* aqueous H2O2 with HF oxidizing the Ge-Ge bond of the germanium model cluster Ge(OH)3-GeH3, alternative pathway (not the lowest found), stepwise oxidation, +3 explicit H2O, 1 M etchant preassociated: ωB97M-V/SMD//B3LYP-D4 (remark: this method missed its lab check; rough, as a constrained structure stands in for a saddle; ωB97M-V's barriers for Ge and SiGe are far above those from measured etch rates) overall free-energy barrier ΔG‡ (25 °C, largest climb from the reactants or any earlier minimum) 130.9 kJ mol⁻¹
* aq. HO2⁻ oxidation of SiH2(OH)-SiF3 (Si-Si bond, Si cluster model), 3 additional explicit water molecules, 1 M etchant, stepwise oxidation: DLPNO-CCSD(T)/CBS//B3LYP-D4 plus ωB97M-V/SMD solvation (remark: this method missed its lab check; counts from a minimum that may not be reached) free energy of activation ΔG_act (25 °C, max. rise from reactants or any prior minimum, even off-path) 67.4 kJ mol⁻¹, log10 of the per-bond transition state theory rate in s⁻¹ at 25 °C in 1 M etchant 1.0
* aqueous cleavage of the Si-O bond of Si(OH)3-OAs(OH)2 (a cluster model of arsenic-doped oxide) by HF with H3PO4, 3 extra explicit H2O, [preassociated etchant] = 1 M, associative mechanism: r2SCAN-D4/SMD//B3LYP-D4 (remark: this method missed its lab check) overall free-energy barrier ΔG‡ (25 °C, largest climb from the reactants or any earlier minimum) 39.6 kJ mol⁻¹, per-bond log10 TST rate (rate in s⁻¹) for 1 M preassociated etchant at T = 25 °C 5.9
* Si(OH)2F–OSi(OH)3 + H2O (aqueous Si–O cleavage, SiO2 cluster model), no added explicit water, 1 mol L⁻¹ etchant, associative reaction path: DLPNO-CCSD(T)/CBS//B3LYP-D4 plus ωB97M-V/SMD solvation (remark: this method missed its lab check) overall free-energy barrier ΔG‡ (25 °C, largest climb from the reactants or any earlier minimum) 135.1 kJ mol⁻¹, log10 of the per-bond transition state theory rate in s⁻¹ at 25 °C in pure H2O -10.9
* Si–N bond-breaking reaction between OH⁻ and a cluster mimicking silicon nitride (Si(OH)3-NHSiH3) under aqueous conditions, no added explicit water, 1 mol L⁻¹ etchant, associative reaction path: ωB97M-V/SMD//B3LYP-D4 (remark: this method missed its lab check; with so few waters the barrier may be far off; ωB97M-V's Si-N barriers are far below those from measured etch rates) overall free-energy barrier ΔG‡ (25 °C, largest climb from the reactants or any earlier minimum) 70.1 kJ mol⁻¹, log10 of the per-bond transition state theory rate in s⁻¹ at 25 °C in 1 M etchant 0.5, log10 of the dilute-limit bimolecular TST rate constant per bond in M⁻¹ s⁻¹ at 25 °C 9.4
* H3PO4-promoted Si–N hydrolysis of the silicon nitride model cluster SiF3-NHSi(OH)3 in water, 3 added explicit waters, c(etchant) = 1 mol/L, associative path instead of the lowest path located: LC-ωPBE-D3(BJ)/SMD//B3LYP-D4 (remark: this method missed its lab check; ωB97M-V's Si-N barriers are far below those from measured etch rates) overall free-energy barrier ΔG‡ (25 °C, largest climb from the reactants or any earlier minimum) 66.9 kJ mol⁻¹
* aqueous cleavage of the Si-H bond of SiH2(CH3)-H (a cluster model of hydrogen-rich SiC or SiCO) by water, direct mechanism in pure water, no adduct, 3 extra explicit H2O: DLPNO-CCSD(T)/CBS//B3LYP-D4 plus ωB97M-V/SMD solvation (remark: this method missed its lab check) overall free-energy barrier ΔG‡ (25 °C, largest climb from the reactants or any earlier minimum) 153.2 kJ mol⁻¹, log10 of the per-bond transition state theory rate in s⁻¹ at 25 °C in pure H2O -14.0
* SiH(GeH3)(OH)–GeH3 + H3O⁺(aq) (Si–Ge acid hydrolysis, SiGe cluster model), microsolvated by 3 additional H2O, c(etchant) = 1 mol/L, direct path without an adduct: LC-ωPBE-D3(BJ)/SMD//B3LYP-D4 (remark: this method missed its lab check; probably too high, as the hydronium must stay beside the bond; ωB97M-V's barriers for Ge and SiGe are far above those from measured etch rates) overall free-energy barrier ΔG‡ (25 °C, largest climb from the reactants or any earlier minimum) 151.7 kJ mol⁻¹, log10 of the per-bond transition state theory rate in s⁻¹ at 25 °C in 1 M etchant -13.8
* aqueous Ga-N scission with HBr as the etching species (GaCl2(H2O)-NH2 cluster for GaN), explicit solvation by 3 extra waters, 1 molar etchant in preassociated form, bond from metal to entering group formed first: ωB97M-V/C-PCM//B3LYP-D4 (remark: this method missed its lab check; the metal has fewer neighbors than in many solids, so may react far more easily than its film; the metal may hold too few waters; ωB97M-V's barriers on metals are below measured ones) overall free-energy barrier ΔG‡ (25 °C, largest climb from the reactants or any earlier minimum) 46.9 kJ mol⁻¹, per-bond log10 TST rate (rate in s⁻¹) for 1 M preassociated etchant at T = 25 °C 4.6
* aqueous HF2⁻ etching of the Si–Si bond in SiF3-SiH2PH2, a cluster model of P-doped Si, associative pathway, 3 additional explicit waters, etchant concentration 1 mol/L: LC-ωPBE-D3(BJ)/SMD//B3LYP-D4 (remark: this method missed its lab check) overall free-energy barrier ΔG‡ (25 °C, largest climb from the reactants or any earlier minimum) 74.3 kJ mol⁻¹, log10 of the per-bond transition state theory rate in s⁻¹ at 25 °C in 1 M etchant -0.2
* aqueous-phase Si–H bond scission by H2O with NH3 assistance in the Si model cluster Si(SiH3)2(OH)-H, 3 added explicit waters, c(etchant) = 1 mol/L, associative path instead of the lowest path located: LC-ωPBE-D3(BJ)/SMD//B3LYP-D4 (remark: this method missed its lab check) overall free-energy barrier ΔG‡ (25 °C, largest climb from the reactants or any earlier minimum) 74.1 kJ mol⁻¹
* aqueous Al-N scission with HCl as the etching species (Al(OH)2(H2O)-NHAl(OH)2(H2O) cluster for AlN), +3 explicit H2O, 1 M etchant in already associated form, alternative to the lowest route found, entering ligand binds the metal first: ωB97M-V/SMD//B3LYP-D4 (remark: this method missed its lab check; the metal has fewer neighbors than in many solids, so may react far more easily than its film; the metal may hold too few waters; ωB97M-V's barriers on metals are below measured ones; forms with a further bridge, which can be much lower, were left out) overall free-energy barrier ΔG‡ (25 °C, largest climb from the reactants or any earlier minimum) 65.6 kJ mol⁻¹